Computed values

wurtzite ZnO (P63mc, No. 186), complex formed by a zinc vacancy and substitutional copper on the zinc site, charge -2, spin 1/2, about Cs symmetry, nucleus: Zn with 4 O at 1.88 to 2.01 Å, 3.16 Å from the atom with the most spin, mean of 2 alike by r2SCAN on HSE06 geometries -> CQ(⁶⁷Zn) -15.7 MHz, net unpaired spin inside the atomic Voronoi polyhedron 0.004 electrons